Simulation summary

Al-site Mo in normal spinel magnesium aluminate was studied in DD-RSH-CAM (remark: less sure for a partly filled d or f shell; a charge may not be stable; the host's gap may be too wide), where its transition level above valence band (-1/-2) equals 8.99 eV and its transition level below conduction band (-1/-2) equals 0.24 eV.

O-site As in tetragonal perovskite lead titanate (on the 1b site with 1 Ti neighbours at a mean 1.76 Å) was studied in r2SCAN with HSE06 band edges (remark: the host's gap is unsure; this method missed its lab check), where its transition level above valence band (+3/+1) equals 1.45 eV and its transition level below conduction band (+3/+1) equals 1.60 eV.

C_ad on free-standing ML 2H-MoSe2 was studied in r2SCAN+rVV10 (remark: the same atoms are lower as another defect; such values missed their lab check), where its transition level above valence band (+2/+1) equals -0.28 eV, its transition level below conduction band (+2/+1) equals 1.85 eV, its transition level relative to the vacuum level (+2/+1) equals -5.86 eV, its transition level above valence band (+1/0) equals 0.50 eV, its transition level below conduction band (+1/0) equals 1.07 eV and its transition level relative to the vacuum level (+1/0) equals -5.08 eV.

Within dielectric-dependent range-separated hybrid r2SCAN, the Ge_B–H_ad complex in free-standing monolayer h-BN (remark: such values missed their lab check) is found to have a transition level above valence band (+1/0) of 0.71 eV, a transition level relative to the vacuum level (+1/0) of -7.14 eV, a transition level above valence band (0/-1) of 7.02 eV and a transition level relative to the vacuum level (0/-1) of -0.82 eV.

A H interstitial paired with a Zn vacancy in wurtzite zinc oxide (in its lowest form at each charge) was studied in DD-r2SCAN (remark: not checked against measurements), where its transition level above valence band (+1/0) equals 0.72 eV, its pressure coefficient of the transition level's height above the valence band (+1/0) equals -25 meV/GPa and its pressure coefficient of the transition level's depth below the conduction band (+1/0) equals 41 meV/GPa.

Within DD-r2SCAN, As on O's site in α-Al2O3 [R-3c] (in its lowest form at each charge) (remark: not checked against measurements) is found to have a transition level above valence band (+1/0) of 4.80 eV, a pressure coefficient of the transition level's height above the valence band (+1/0) of 1 meV/GPa and a pressure coefficient of the transition level's depth below the conduction band (+1/0) of 49 meV/GPa.

A substitutional Al atom paired with a substitutional Al atom in silicon-I (in its lowest form at each charge) was studied in HSE06 hybrid DFT, where its transition level above valence band (0/-1) equals 0.48 eV, its pressure coefficient of the transition level's height above the valence band (0/-1) equals -7 meV/GPa and its pressure coefficient of the transition level's depth below the conduction band (0/-1) equals -11 meV/GPa.

A F interstitial in PZT 50/50 [No. 160] was studied in r2SCAN with HSE06 band edges (remark: a lower state may be missing; the guest may have taken a host atom's site; the host's gap is unsure; the carriers probably lie mostly on the host's atoms), where its transition level above valence band (+1/-1) equals 1.33 eV and its transition level below conduction band (+1/-1) equals 2.55 eV.

Within HSE06 hybrid DFT, Ir on Pt's site beside a vacancy of S in free-standing monolayer 1T-PtS2 (remark: such values missed their lab check) is found to have a transition level above valence band (+1/0) of 0.43 eV, a transition level below conduction band (+1/0) of 2.26 eV, a transition level relative to the vacuum level (+1/0) of -6.59 eV, a transition level above valence band (0/-1) of 1.55 eV, a transition level below conduction band (0/-1) of 1.14 eV and a transition level relative to the vacuum level (0/-1) of -5.46 eV.

Within HSE06 hybrid DFT, an O vacancy in cubic scandium oxide (in its lowest form at each charge) (remark: not checked against measurements) is found to have a transition level above valence band (+1/0) of 4.22 eV, a pressure coefficient of the transition level's height above the valence band (+1/0) of -3 meV/GPa and a pressure coefficient of the transition level's depth below the conduction band (+1/0) of 11 meV/GPa.

Within DD-RSH-CAM, an Ag interstitial in C-type yttrium oxide (remark: a lower state may be missing; the carriers may be the host's own; less sure for a partly filled d or f shell; a charge may not be stable; the host's gap may be too wide; this method missed its lab check) is found to have a transition level above valence band (+3/+2) of 1.28 eV and a transition level below conduction band (+3/+2) of 5.81 eV.

Se-site Ge in zinc blende ZnSe [No. 216] was studied in r2SCAN with HSE06 band edges + a polaron self-interaction correction (remark: may be too deep; the host's gap may be too narrow), where its transition level above valence band (-1/-2) equals 2.06 eV and its transition level below conduction band (-1/-2) equals 0.36 eV.

Ru on Hf's site in 1T-HfS2 [P-3m1] was studied in r2SCAN+rVV10 with HSE06 band edges (remark: less sure for a partly filled d or f shell), where its transition level above valence band (+1/0) equals 0.31 eV, its transition level below conduction band (+1/0) equals 1.54 eV, its transition level above valence band (0/-1) equals 0.69 eV, its transition level below conduction band (0/-1) equals 1.16 eV, its transition level above valence band (-1/-2) equals 1.18 eV and its transition level below conduction band (-1/-2) equals 0.68 eV.

a vacancy of Se in free-standing monolayer WSSe (Janus 2H) was studied in HSE06 hybrid DFT (remark: such values missed their lab check), where its transition level above valence band (0/-1) equals 1.83 eV, its transition level below conduction band (0/-1) equals 0.41 eV and its transition level relative to the vacuum level (0/-1) equals -3.99 eV.

Within r2SCAN meta-GGA, interstitial Ir in a-SiCN:H with 39 at.% H (mean over cells' lowest sites) (remark: not checked against measurements; the glass is a bond-switching model) is found to have a transition level above valence band (+1/0) of 1.58 eV and a transition level above valence band (0/-1) of 2.04 eV.

Within dielectric-dependent range-separated hybrid r2SCAN, vanadium on W's site in free-standing monolayer WSe2 (2H) under 2% biaxial compression (remark: such values missed their lab check) is found to have a transition level above valence band (0/-1) of 0.90 eV, a transition level below conduction band (0/-1) of 1.77 eV and a transition level relative to the vacuum level (0/-1) of -4.80 eV.

Pd on Zr's site in monoclinic ZrO2 [P21/c] was studied in G0W0@r2SCAN + r2SCAN relaxation energies (remark: less sure for a partly filled d or f shell; a charge may not be stable; the host's gap may be too narrow; not converged with the cell's size; not checked against measurements), where its transition level above valence band (0/-1) equals 2.42 eV and its transition level above valence band (-1/-2) equals 2.47 eV.

Within r2SCAN with HSE06 band edges, a Cr interstitial in hafnium oxide [No. 29] (remark: a lower state may be missing; less sure for a partly filled d or f shell; an unsure finite-size correction; the host's gap may be too narrow) is found to have a transition level above valence band (+4/+3) of 1.01 eV and a transition level below conduction band (+4/+3) of 5.07 eV.

Zn at the Sn site of monolayer SnSe in its puckered, phosphorene-type phase (free-standing) was studied in dielectric-dependent range-separated hybrid r2SCAN (remark: one charge is never the lowest in HSE06 (negative U); such values missed their lab check), where its transition level above valence band (-1/-2) equals 1.87 eV, its transition level below conduction band (-1/-2) equals 0.32 eV and its transition level relative to the vacuum level (-1/-2) equals -3.21 eV.

Within r2SCAN+rVV10 with spin–orbit coupling, C interstitial within a freestanding 2H-WS2 monolayer (remark: the same atoms are lower as another defect; a charge between them is left out, and may be lower; an unsure charge correction; such values missed their lab check) is found to have a transition level above valence band (0/-2) of 2.36 eV, a transition level below conduction band (0/-2) of -0.65 eV and a transition level relative to the vacuum level (0/-2) of -3.36 eV.

Within dielectric-dependent range-separated hybrid r2SCAN, a vacancy of S beside a vacancy of S across the layer in free-standing monolayer 2H-MoS2 (remark: such values missed their lab check) is found to have a transition level above valence band (+1/0) of 0.16 eV, a transition level below conduction band (+1/0) of 2.60 eV, a transition level relative to the vacuum level (+1/0) of -6.50 eV, a transition level above valence band (0/-1) of 2.02 eV, a transition level below conduction band (0/-1) of 0.73 eV and a transition level relative to the vacuum level (0/-1) of -4.64 eV.

Measurements on GaAs (F-43m) find a defect level below the conduction band of 5.816 meV (for Se, donor, As site) and a defect level below the conduction band of 5.808 meV (for Se, donor). As-site Se in ZB gallium arsenide was studied in DD-RSH-CAM + a hydrogenic model with r2SCAN's band mass (remark: spin-orbit coupling matters here, and is left out; this method missed its lab check), where its transition level above valence band (+1/0) equals 1.57 eV and its transition level below conduction band (+1/0) equals 0.00 eV.

Ga-site Rh in IGZO [No. 10] (with its cations ordered, net spin 2 μB at charge 0 and 1 μB at charge -1) was studied in HSE06 hybrid DFT, where its transition level above valence band (0/-1) equals 2.94 eV and its transition level below conduction band (0/-1) equals 0.08 eV.

A N vacancy in wurtzite gallium nitride (net spin 1 μB at charge +2 and 0 μB at charge +1) was studied in r2SCAN meta-GGA (remark: one charge is never the lowest (negative U); one charge would lose its carrier to a band; this method missed its lab check), where its transition level above valence band (+2/+1) equals -0.13 eV and its transition level below conduction band (+2/+1) equals 2.49 eV.

interstitial oxygen in amorphous indium gallium zinc oxide (In:Ga:Zn = 3:2:1) (at a site where it rests at charge 0 as a peroxide ion, with O bonded to In at 2.14 Å, In at 2.14 Å, and O bonded to Zn at 1.96 Å, In at 2.24 Å, Zn at 2.30 Å) was studied in HSE06 hybrid DFT (remark: a learned potential made the glass; not checked against measurements, and a related check on crystals missed; one site in one model), where its transition level above valence band (0/-2) equals 1.36 eV.

an adatom of Mo on the S face on free-standing monolayer MoSSe (Janus 2H) was studied in r2SCAN+rVV10 (remark: the same atoms are lower as another defect; such values missed their lab check), where its transition level above valence band (+1/0) equals 1.10 eV, its transition level below conduction band (+1/0) equals 0.56 eV, its transition level relative to the vacuum level (+1/0) equals -4.78 eV, its transition level above valence band (0/-1) equals 1.92 eV, its transition level below conduction band (0/-1) equals -0.25 eV and its transition level relative to the vacuum level (0/-1) equals -3.96 eV.

Within HSE06 hybrid DFT, Ge substitutional at the Se site of freestanding single-layer 1T-PtSe2 (remark: such values missed their lab check) is found to have a transition level above valence band (0/-1) of 1.45 eV, a transition level below conduction band (0/-1) of 0.53 eV and a transition level relative to the vacuum level (0/-1) of -4.68 eV.

Experiment gives SiC (6H, P63mc) a defect level above the valence band of 0.55 eV (for Sc, acceptor, thermal ionisation energy, one of two values, Hall or admittance spectroscopy) and a defect level above the valence band of 0.24 eV (for Sc, acceptor). Within HSE06 hybrid DFT, Si-site Sc in 4H-silicon carbide (on the quasi-cubic site of Si, net spin 1 μB at charge 0 and 0 μB at charge -1) is found to have a transition level above valence band (0/-1) of 0.47 eV and a transition level below conduction band (0/-1) of 2.67 eV.

Interstitial Al in β-MoSi2 [P6222] was studied in r2SCAN with HSE06 band edges (remark: an unsure finite-size correction; a charge may not be stable; a lower state may be missing; the guest may have taken a host atom's site; this method missed its lab check), where its transition level above valence band (+3/+2) equals 0.20 eV, its transition level below conduction band (+3/+2) equals 0.34 eV, its transition level above valence band (+2/+1) equals 0.26 eV and its transition level below conduction band (+2/+1) equals 0.28 eV.

Within r2SCAN+rVV10, substrate-free 1L 1T-SnS2 containing an intralayer C interstitial (remark: the same atoms are lower as another defect; such values missed their lab check) is found to have a transition level above valence band (-1/-2) of 2.62 eV, a transition level below conduction band (-1/-2) of -0.66 eV and a transition level relative to the vacuum level (-1/-2) of -4.50 eV.

Within G0W0@r2SCAN + r2SCAN+rVV10 relaxation energies, a P interstitial in hexagonal molybdenum ditelluride (remark: a lower state may be missing; a charge may not be stable; not converged with the cell's size; not checked against measurements) is found to have a transition level above valence band (+1/-1) of 0.97 eV.

Within r2SCAN with HSE06 band edges + a polaron self-interaction correction, Dy-site Ca in cubic dysprosium oxide (on the 8a site with 6 O neighbours at a mean 2.28 Å) (remark: the host's gap may be too narrow; this method missed its lab check; 4f levels left out) is found to have a transition level above valence band (0/-1) of 0.97 eV and a transition level below conduction band (0/-1) of 4.48 eV.